Calculated properties

one H2 molecule on free-standing monolayer h-BN with a ten-atom hole (two fused rings) whose 8 rim atoms each carry one H, the relaxed defect's two sides differ, and one is called the upper, in its physisorption well on the upper side; r2SCAN+rVV10; height of its centre of mass above the sheet's mid-plane 1.75 Å; lateral distance of the center of mass from the defect center 0.20 Å; acute angle between the molecule's axis and the sheet's normal 55 degrees; molecular Bader charge 0.00 e; shortest distance from the molecule's H to the sheet's H 2.53 Å; H-H bond length in the molecule 0.744 Å